Simulation summary

When a free-standing 1.1 nm thick (001) film of orthorhombic ZrSi2 (zirconium disilicide) (Cmcm) (6 atomic layers thick, [1-10] transport direction, T = 300 K) is calculated with PBEsol + non-self-consistent spin-orbit coupling on rescaled r2SCAN geometries (remark: not checked against measurements), the ballistic conductance per width (Fermi level shifted by -0.2 eV) is 5.17 G₀/nm, the ballistic conductance per width (Fermi level shifted by -0.1 eV) is 4.45 G₀/nm, the ballistic conductance per width (Fermi level shifted by +0.1 eV) is 3.92 G₀/nm and the ballistic conductance per width (Fermi level shifted by +0.2 eV) is 3.42 G₀/nm. When a free-standing 0.74 nm thick (111) film of cubic Mo3Si (trimolybdenum silicide) (Pm-3n) (thickness 11 atomic layers, two Si-terminated surfaces, T = 300 K, I ∥ [1-21]) is calculated with PBEsol on rescaled r2SCAN geometries (remark: not checked against measurements), the ballistic conductance per width is 3.25 G₀/nm, the ballistic conductance per cross-sectional area is 0.342 ×10¹⁵ S/m², the ratio to the bulk's ballistic conductance per area is 0.437 and the ratio to the bulk's conductivity (at the same constant relaxation time) is 0.112. When a free-standing 0.71 nm thick (111) film of Au (Fm-3m) (3 atomic layers, with 6.8 N atoms/nm² adsorbed in an ordered layer on the top face, 300 K, current along [10-1]) is calculated with PBEsol on rescaled r2SCAN geometries (remark: not checked against measurements), the ballistic conductance per width is 4.94 G₀/nm, the ballistic conductance per cross-sectional area is 0.541 ×10¹⁵ S/m², the ratio to the bulk's ballistic conductance per area is 0.590, the ratio to the bulk's conductivity (at the same constant relaxation time) is 0.336 and the ratio to the clean film's ballistic conductance (along the same crystal direction) is 0.543. When a free-standing 0.71 nm thick (0001) film of WC (P-6m2) (5 atomic layers, both faces W-terminated, with 6.8 F atoms/nm² adsorbed in an ordered layer on the top face, 300 K, current along [1-100]) is calculated with RPBE on rescaled r2SCAN geometries (remark: not checked against measurements), the ballistic conductance per width is 5.63 G₀/nm, the ballistic conductance per cross-sectional area is 0.610 ×10¹⁵ S/m², the ratio to the bulk's ballistic conductance per area is 2.22, the ratio to the bulk's conductivity (at the same constant relaxation time) is 1.53 and the ratio to the clean film's ballistic conductance (along the same crystal direction) is 1.09. We ran PBEsol on rescaled r2SCAN geometries on a free-standing 0.65 nm thick (111) film of HfN (Fm-3m) (5 atomic layers, both faces Hf-terminated, 300 K, current along [10-1]) (remark: not checked against measurements) and found that its ballistic conductance per width (Fermi level shifted by -0.2 eV) is 9.14 G₀/nm, its ballistic conductance per width (Fermi level shifted by -0.1 eV) is 8.27 G₀/nm, its ballistic conductance per width (Fermi level shifted by +0.1 eV) is 7.57 G₀/nm and its ballistic conductance per width (Fermi level shifted by +0.2 eV) is 6.76 G₀/nm. We ran DFT (r2SCAN) on a free-standing 0.59 nm thick (001) film of tetragonal TaAs (tantalum arsenide) (I4_1md) (asymmetric slab of 4 atomic layers, ordered H adlayer (8.4 atoms/nm²) on the Ta-terminated top surface, 300 K, transport along the lower-conductivity in-plane <100> direction) (remark: not checked against measurements; magnetic here, unlike the bulk, perhaps spuriously; functionals differ widely on its moments) and found that its ballistic conductance per width (Fermi level shifted by -0.2 eV) is 3.37 G₀/nm, its ballistic conductance per width (Fermi level shifted by -0.1 eV) is 2.82 G₀/nm, its ballistic conductance per width (Fermi level shifted by +0.1 eV) is 2.05 G₀/nm and its ballistic conductance per width (Fermi level shifted by +0.2 eV) is 2.15 G₀/nm. We ran PBEsol + non-self-consistent spin-orbit coupling on rescaled r2SCAN geometries on a free-standing 0.7 nm thick (112) film of tetragonal Al3Hf (I4/mmm) (D0_22, 3 atomic layers thick, T = 300 K, transport along [11-1]) (remark: not checked against measurements) and found that its ballistic conductance per width (Fermi level shifted by -0.2 eV) is 3.80 G₀/nm, its ballistic conductance per width (Fermi level shifted by -0.1 eV) is 3.98 G₀/nm, its ballistic conductance per width (Fermi level shifted by +0.1 eV) is 3.74 G₀/nm and its ballistic conductance per width (Fermi level shifted by +0.2 eV) is 4.33 G₀/nm. When a free-standing 1.12 nm thick (101) film of tetragonal CuAl2 (copper dialuminide) (I4/mcm) (18 atomic layers thick, terminated on each side by Al 0.34 Å above the next Cu plane before relaxation, ordered top-side O adsorption at 4.3×10¹⁴ atoms/cm², [010] transport at 300 K) is calculated with PBEsol on rescaled r2SCAN geometries (remark: not checked against measurements), the ballistic conductance per width (Fermi level shifted by -0.2 eV) is 6.86 G₀/nm, the ballistic conductance per width (Fermi level shifted by -0.1 eV) is 7.34 G₀/nm, the ballistic conductance per width (Fermi level shifted by +0.1 eV) is 7.42 G₀/nm and the ballistic conductance per width (Fermi level shifted by +0.2 eV) is 7.17 G₀/nm. We ran RPBE on rescaled r2SCAN geometries on a free-standing 0.21 nm thick (11-20) film of Al3Ir (P63/mmc) (1 atomic layer, 300 K, current along [1-100]) (remark: not checked against measurements; partly reconstructed from the ideal cut) and found that its ballistic conductance per width is 2.50 G₀/nm, its ballistic conductance per cross-sectional area is 0.898 ×10¹⁵ S/m², its ratio to the bulk's ballistic conductance per area is 3.52 and its ratio to the bulk's conductivity (at the same constant relaxation time) is 2.96. We ran PBEsol on rescaled r2SCAN geometries on a free-standing 0.65 nm thick (0001) film of hexagonal Os (osmium) (P6_3/mmc) (3 atomic layers thick, top surface covered by an ordered nitrogen overlayer at 7.7 atoms nm⁻², T = 300 K, current ∥ [1-100]) (remark: not checked against measurements) and found that its ballistic conductance per width is 10.8 G₀/nm, its ballistic conductance per cross-sectional area is 1.30 ×10¹⁵ S/m², its ratio to the bulk's ballistic conductance per area is 1.14, its ratio to the bulk's conductivity (at the same constant relaxation time) is 0.690 and its ratio to the clean film's ballistic conductance (along the same crystal direction) is 0.879. When a free-standing 1.94 nm thick (001) film of tetragonal Al3Zr (zirconium trialuminide) (I4/mmm) (D0₂₃ structure, 13 atomic layers, Al-terminated on both faces with the cut 2.14 Å above the next Al/Zr layer, 300 K, current along [110]) is calculated with PBEsol + non-self-consistent spin-orbit coupling on rescaled r2SCAN geometries (remark: not checked against measurements), the ballistic conductance per width (Fermi level shifted by -0.2 eV) is 9.90 G₀/nm, the ballistic conductance per width (Fermi level shifted by -0.1 eV) is 11.6 G₀/nm, the ballistic conductance per width (Fermi level shifted by +0.1 eV) is 13.5 G₀/nm and the ballistic conductance per width (Fermi level shifted by +0.2 eV) is 13.4 G₀/nm. When a free-standing 0.87 nm thick (0001) film of hexagonal TaSi2 (tantalum disilicide) (P6_222) (4 atomic layers thick, [10-10] transport direction, T = 300 K) is calculated with DFT (r2SCAN) (remark: not checked against measurements), the ballistic conductance per width (Fermi level shifted by -0.2 eV) is 6.25 G₀/nm, the ballistic conductance per width (Fermi level shifted by -0.1 eV) is 6.00 G₀/nm, the ballistic conductance per width (Fermi level shifted by +0.1 eV) is 6.52 G₀/nm and the ballistic conductance per width (Fermi level shifted by +0.2 eV) is 5.77 G₀/nm. We ran RPBE on rescaled r2SCAN geometries on a free-standing 1.91 nm thick (10-10) film of hexagonal Re (rhenium) (P6_3/mmc) (thickness 16 atomic layers, two Re-terminated surfaces, each cut 0.80 Å above the underlying layer, T = 300 K, I ∥ [0001]) (remark: not checked against measurements) and found that its ballistic conductance per width (Fermi level shifted by -0.2 eV) is 28.1 G₀/nm, its ballistic conductance per width (Fermi level shifted by -0.1 eV) is 28.3 G₀/nm, its ballistic conductance per width (Fermi level shifted by +0.1 eV) is 26.0 G₀/nm and its ballistic conductance per width (Fermi level shifted by +0.2 eV) is 25.6 G₀/nm. When a free-standing 1.91 nm thick (001) film of orthorhombic RhSi (rhodium silicide) (Pnma) ([100] transport at 300 K, 24 atomic layers, two Si-terminated surfaces with an as-cut outer Si–Rh interlayer distance of 0.93 Å) is calculated with PBEsol + non-self-consistent spin-orbit coupling on rescaled r2SCAN geometries (remark: not checked against measurements), the ballistic conductance per width is 2.68 G₀/nm, the ballistic conductance per cross-sectional area is 0.109 ×10¹⁵ S/m², the ratio to the bulk's ballistic conductance per area is 0.924 and the ratio to the bulk's conductivity (at the same constant relaxation time) is 0.819. When a free-standing 1.82 nm thick (001) film of HfSi2 (Cmcm) (10 atomic layers, 300 K, current along [1-10]) is calculated with PBEsol + non-self-consistent spin-orbit coupling on rescaled r2SCAN geometries (remark: not checked against measurements), the ballistic conductance per width is 4.11 G₀/nm, the ballistic conductance per cross-sectional area is 0.176 ×10¹⁵ S/m², the ratio to the bulk's ballistic conductance per area is 0.695 and the ratio to the bulk's conductivity (at the same constant relaxation time) is 0.467. When a free-standing 1.73 nm thick (111) film of cubic AuAl2 (purple plague) (Fm-3m) ([10-1] transport at 300 K, 15 atomic layers, two Al-terminated surfaces with an as-cut outer Al–Au interlayer distance of 0.87 Å) is calculated with DFT (r2SCAN) (remark: not checked against measurements), the ballistic conductance per width (Fermi level shifted by -0.2 eV) is 13.6 G₀/nm, the ballistic conductance per width (Fermi level shifted by -0.1 eV) is 14.1 G₀/nm, the ballistic conductance per width (Fermi level shifted by +0.1 eV) is 13.6 G₀/nm and the ballistic conductance per width (Fermi level shifted by +0.2 eV) is 12.6 G₀/nm. When a free-standing 1.84 nm thick (100) film of tetragonal NbP (niobium phosphide) (I4_1md) (11 atomic layers thick, [010] transport direction, T = 300 K) is calculated with PBEsol on rescaled r2SCAN geometries (remark: not checked against measurements; functionals differ widely on its moments; very sensitive to the Fermi level), the ballistic conductance per width is 4.27 G₀/nm, the ballistic conductance per cross-sectional area is 0.181 ×10¹⁵ S/m², the ratio to the bulk's ballistic conductance per area is 2.81 and the ratio to the bulk's conductivity (at the same constant relaxation time) is 1.51. When a free-standing 2.27 nm thick (110) film of cubic RuSi (ruthenium monosilicide) (Pm-3m) (11 atomic layers thick, [1-10] transport direction, T = 300 K) is calculated with PBEsol on rescaled r2SCAN geometries (remark: not checked against measurements), the ballistic conductance per width (Fermi level shifted by -0.2 eV) is 14.2 G₀/nm, the ballistic conductance per width (Fermi level shifted by -0.1 eV) is 13.8 G₀/nm, the ballistic conductance per width (Fermi level shifted by +0.1 eV) is 12.4 G₀/nm and the ballistic conductance per width (Fermi level shifted by +0.2 eV) is 11.7 G₀/nm. We ran PBEsol on rescaled r2SCAN geometries on a free-standing 1.19 nm thick (111) film of cubic Ag (silver) (Fm-3m) (5 atomic layers thick, top surface covered by an ordered nitrogen overlayer at 6.9 atoms nm⁻², T = 300 K, current ∥ [10-1]) (remark: not checked against measurements; functionals differ widely on its moments) and found that its ballistic conductance per width (Fermi level shifted by -0.2 eV) is 8.49 G₀/nm, its ballistic conductance per width (Fermi level shifted by -0.1 eV) is 8.50 G₀/nm, its ballistic conductance per width (Fermi level shifted by +0.1 eV) is 7.83 G₀/nm and its ballistic conductance per width (Fermi level shifted by +0.2 eV) is 8.35 G₀/nm. When a free-standing 2.85 nm thick (001) film of TaP (I41md) (20 atomic layers, unlike faces with the top one Ta-terminated, 300 K, current along the more conductive in-plane <100> axis) is calculated with PBEsol on rescaled r2SCAN geometries (remark: not checked against measurements; functionals differ widely on its moments), the ballistic conductance per width (Fermi level shifted by -0.2 eV) is 15.5 G₀/nm, the ballistic conductance per width (Fermi level shifted by -0.1 eV) is 15.2 G₀/nm, the ballistic conductance per width (Fermi level shifted by +0.1 eV) is 9.79 G₀/nm and the ballistic conductance per width (Fermi level shifted by +0.2 eV) is 8.11 G₀/nm. When a free-standing 1.12 nm thick (10-10) film of MoP (P-6m2) (8 atomic layers, unlike faces with the top one P-terminated, with 9.7 O atoms/nm² adsorbed in an ordered layer on the top face, 300 K, current along [1-210]) is calculated with PBEsol + non-self-consistent spin-orbit coupling on rescaled r2SCAN geometries (remark: not checked against measurements), the ballistic conductance per width is 7.30 G₀/nm, the ballistic conductance per cross-sectional area is 0.508 ×10¹⁵ S/m², the ratio to the bulk's ballistic conductance per area is 0.809, the ratio to the bulk's conductivity (at the same constant relaxation time) is 0.597 and the ratio to the clean film's ballistic conductance (along the same crystal direction) is 0.909. We ran RPBE on rescaled r2SCAN geometries on a free-standing 1.91 nm thick (110) film of cubic OsAl (Pm-3m) (9 atomic layers thick, [1-10] transport direction, T = 300 K) (remark: not checked against measurements) and found that its ballistic conductance per width is 22.9 G₀/nm, its ballistic conductance per cross-sectional area is 0.919 ×10¹⁵ S/m², its ratio to the bulk's ballistic conductance per area is 0.690 and its ratio to the bulk's conductivity (at the same constant relaxation time) is 0.513. When a free-standing 0.65 nm thick (110) film of tetragonal Ru2Al3 (I4/mmm) (3 atomic layers thick, [1-10] transport direction, T = 300 K) is calculated with DFT (r2SCAN) (remark: not checked against measurements), the ballistic conductance per width (Fermi level shifted by -0.2 eV) is 5.50 G₀/nm, the ballistic conductance per width (Fermi level shifted by -0.1 eV) is 5.94 G₀/nm, the ballistic conductance per width (Fermi level shifted by +0.1 eV) is 4.97 G₀/nm and the ballistic conductance per width (Fermi level shifted by +0.2 eV) is 4.94 G₀/nm. We ran DFT (r2SCAN) on a free-standing 0.69 nm thick (100) film of NbAs (I41md) (4 atomic layers, with 2.4 Cl atoms/nm² adsorbed in an ordered layer on the top face, 300 K, current along [010]) (remark: not checked against measurements; a slightly lower magnetic state may exist) and found that its ballistic conductance per width is 2.74 G₀/nm, its ballistic conductance per cross-sectional area is 0.306 ×10¹⁵ S/m², its ratio to the bulk's ballistic conductance per area is 6.07 and its ratio to the bulk's conductivity (at the same constant relaxation time) is 2.82.